Crystal & System & Theory & Remark & Result \\
\hline
gaseous GeClI3⁻ & doublet, anion of: chlorotriiodogermane & ωB97X-D3(BJ) & - & d(Ge–Cl) 2.215 Å; shortest centre–ligand Ge–I bond distance 2.659 Å; maximum Ge–I distance (central atom to ligand) 2.670 Å; minimum Cl-Ge-I angle 101 degrees; ∠(Cl–Ge–I)_max 102 degrees; min ∠I-Ge-I 115 degrees \\
gaseous GeClBr & name: bromochlorogermylene & ωB97X-D3(BJ) & - & d(Ge–Cl) 2.171 Å; d(Ge–Br) 2.324 Å; bond angle ∠(Br–Ge–Cl) 100 degrees \\
encounter complex in the gas-phase protolytic reaction of GeCl4 with N2H4 yielding GeCl3NHNH2 and HCl & singlet spin state & ωB97X-D3(BJ) & - & scissile Ge–Cl bond distance 2.17 Å; germanium-chlorine bond order from Mayer analysis for the bond that the reaction breaks 0.97; scissile H–N bond distance 1.02 Å; hydrogen-nitrogen bond order from Mayer analysis for the bond that the reaction breaks 0.98; separation of the germanium and nitrogen atoms between which the reaction forms a bond 2.15 Å; Mayer bond order of the Ge–N bond formed in the reaction 0.55 \\
gas-phase insertion reaction of SiH2 with GeCl4 giving GeCl3SiH2Cl & - & ωB97X-D3(BJ) & - & separation in the product of the germanium and chlorine atoms whose bond was cleaved 3.54 Å; Mayer bond index for the cleaved Ge-Cl bond in the product 0.00; r(Ge–Si) for the bond formed in the product 2.36 Å; Mayer's bond order for the new germanium-silicon bond in the reaction product 0.85; r(Si–Cl) for the bond formed in the product 2.04 Å; Mayer's bond order for the new silicon-chlorine bond in the reaction product 1.18 \\
gaseous GeClBr3⁺ & doublet, cation of: tribromochlorogermane & ωB97X-D3(BJ) & - & d(Ge–Cl) 2.065 Å; shortest centre–ligand Ge–Br bond distance 2.204 Å; maximum Ge–Br distance (central atom to ligand) 2.328 Å; min ∠Br-Ge-Br 77 degrees; maximum bond angle θ(Br-Ge-Br) 115 degrees; minimum Br-Ge-Cl angle 113 degrees \\
gaseous GeCl3(NEtMe)⁺ & doublet, cation of: trichloro(ethylmethylamino)germane & ωB97X-D3(BJ) & the ion is at best metastable & Ge–Cl interatomic distance (central atom to ligand) 2.086 Å; d(Ge–N) 1.935 Å; Cl-Ge-Cl bond angle 114 degrees; minimum Cl-Ge-N angle 103 degrees; ∠(Cl–Ge–N)_max 106 degrees \\
gaseous GeCl3Br & name: bromotrichlorogermane & ωB97X-D3(BJ) & - & Ge–Cl interatomic distance (central atom to ligand) 2.111 Å; d(Ge–Br) 2.255 Å; bond angle ∠(Br–Ge–Cl) 110 degrees; Cl-Ge-Cl bond angle 109 degrees \\
the gas-phase ligand exchange GeCl4 + Al(N(CH3)2)3 → GeCl3N(CH3)2 + Al(N(CH3)2)2Cl & - & ωB97X-D3(BJ) & - & first reactant's reacting Ge–Cl bond length 2.11 Å; MBO of the reacting Ge–Cl bond in reactant 1 1.12; q_Hirshfeld(Ge) in the first reactant 0.42 e; d(Al–N) of the reacting bond in the second reactant 1.78 Å; Mayer bond order (MBO) of the reactive Al–N bond in the second reactant 1.11; Al Hirshfeld charge (reactant 2) 0.58 e \\
gaseous GeCl3(NC4H8)⁺ & doublet, cation of: trichloro(pyrrolidino)germane & ωB97X-D3(BJ) & - & Ge–Cl interatomic distance (central atom to ligand) 2.084 Å; d(Ge–N) 1.925 Å; min ∠Cl-Ge-Cl 114 degrees; maximum bond angle θ(Cl-Ge-Cl) 115 degrees; minimum Cl-Ge-N angle 103 degrees; ∠(Cl–Ge–N)_max 106 degrees \\
GeCl4 + AlH3 → GeHCl3 + AlH2Cl (gas-phase ligand exchange) & - & ωB97X-D3(BJ) & - & first reactant's reacting Ge–Cl bond length 2.11 Å; MBO of the reacting Ge–Cl bond in reactant 1 1.12; q_Hirshfeld(Ge) in the first reactant 0.42 e; d(Al–H) of the reacting bond in the second reactant 1.59 Å; Mayer bond order (MBO) of the reactive Al–H bond in the second reactant 0.95; Al Hirshfeld charge (reactant 2) 0.49 e \\
gaseous GeCl2Br & name: bromodichlorogermyl radical & ωB97X-D3(BJ) & - & Ge–Cl interatomic distance (central atom to ligand) 2.141 Å; d(Ge–Br) 2.291 Å; bond angle ∠(Br–Ge–Cl) 109 degrees; Cl-Ge-Cl bond angle 108 degrees \\
gaseous GeCl(NH2)⁻ & doublet, anion of: amidochlorogermanium & ωB97X-D3(BJ) & - & d(Ge–Cl) 2.406 Å; d(Ge–N) 1.920 Å; bond angle ∠(Cl–Ge–N) 97 degrees \\
TS for the homogeneous vapor-phase exchange of ligands that converts GeCl4 and Al(C2H5)3 into GeCl3CH2CH3 and Al(C2H5)2Cl & along the singlet reaction coordinate & ωB97X-D3(BJ) & - & Ge···Cl separation in the bond undergoing cleavage 2.23 Å; Mayer bond order of the breaking Ge–Cl bond 0.75; Al···C separation in the bond undergoing cleavage 2.05 Å; Mayer bond order of the breaking Al–C bond 0.72; length of the developing germanium–carbon bond 2.54 Å; Mayer bond index for the forming Ge-C bond 0.36 \\
abstraction GeCl4(g) + CH3(g) → GeCl3(g) + CH3Cl(g) & - & ωB97X-D3(BJ) & - & first reactant's reacting Ge–Cl bond length 2.11 Å; MBO of the reacting Ge–Cl bond in reactant 1 1.12; q_Hirshfeld(Ge) in the first reactant 0.42 e \\
gaseous GeClBr⁺ & doublet, cation of: bromochlorogermylene & ωB97X-D3(BJ) & - & d(Ge–Cl) 2.068 Å; d(Ge–Br) 2.218 Å; bond angle ∠(Br–Ge–Cl) 120 degrees \\
gaseous GeCl2(OH)⁺ & singlet, cation of: dichloro(hydroxo)germanium & ωB97X-D3(BJ) & - & Ge–Cl interatomic distance (central atom to ligand) 2.041 Å; d(Ge–O) 1.696 Å; Cl-Ge-Cl bond angle 122 degrees; minimum Cl-Ge-O angle 116 degrees; ∠(Cl–Ge–O)_max 122 degrees \\
the transition state of the gas-phase abstraction GeCl4 + SiCl3 → GeCl3 + SiCl4 & doublet path & ωB97X-D3(BJ) & - & Ge···Cl separation in the bond undergoing cleavage 2.27 Å; Mayer bond order of the breaking Ge–Cl bond 0.74; length of the developing silicon–chlorine bond 2.47 Å; Mayer bond index for the forming Si-Cl bond 0.49 \\
first transition state in the aqueous cleavage of the Ge-Cl bond of Ge(OH)3-Cl by HF & 3 further explicit waters, etchant at 1 mol/L, associative path; at this point: Ge-F forms and H transfer & B3LYP-D4/C-PCM & - & Ge-Cl bond distance (bond to the leaving group) 2.213 Å; modulus of the imaginary frequency ω_i 159 cm⁻¹; r(Ge–F, forming) 2.326 Å; angle between the incoming and leaving groups at the reaction center 172 degrees \\
gaseous GeCl⁺ & singlet, cation of: chlorogermylidyne radical & ωB97X-D3(BJ) & - & d(Ge–Cl) 2.052 Å \\